Computed values

- amorphous InGaZnO4 cooled from the melt at 270 K/ps, O atom (bonded to 1 In, 1 Ga and 1 Zn; 3.83 Å from the defect) (the lower in coupling of 2 such) at an O vacancy (charge +2; the missing O was bonded to 2 In and 1 Zn; nearest metals Zn at 2.0 Å, In at 2.5 Å, In at 2.6 Å, Zn at 2.8 Å and Zn at 3.0 Å): r2SCAN (remark: such values missed their lab check; a learned potential made the glass; includes a lasting rearrangement of the glass; the sign means little, as η is near 1) ¹⁷O C_Q 4.53 MHz, quadrupolar asymmetry 0.90
- reaction Mo(cyclo[CCHCHCHCHCH])(C6H6)* → Mo(C6H6)* + cyclo[CCHCHCHCHCH]* on Si-terminated tetragonal MoSi2(112): optB88-vdW//rev-vdW-DF2 (remark: the same calculation in rev-vdW-DF2 missed its lab check; the path may rise further; only an estimate, as no saddle converged) forward barrier Ea,fwd, referenced to the adsorbed reactant 0.67 eV
- Hf(MeCp)2Me(OMe) adsorbed on TiN(111), with a full layer of O in the places of the next N, coverage 0.68 per nm², intact: r2SCAN+rVV10 (remark: an idealized termination; a bond of the surface opens) net charge of the adsorbed species by Bader partitioning 0.21 e, ΔWF on adsorption -2.00 eV
- NH2/NH-terminated amorphous Si3N4 (4.3 NH2/nm², 4.3 NH/nm²), reaction N-H* + SiH2I2 → N-SiH2I* + HI, 1.16 nm² cell, gas at 10 Pa: transition-state theory on r2SCAN+rVV10 (remark: this method missed its lab check on sticking probabilities; its edge-sharing tetrahedra may be unusually reactive; one patch of a glass that a learned potential made; the adsorbed by-product has given its proton to another atom; the slab has a lower form) log10 of the back-reaction rate constant in s⁻¹ at 250 °C 3.0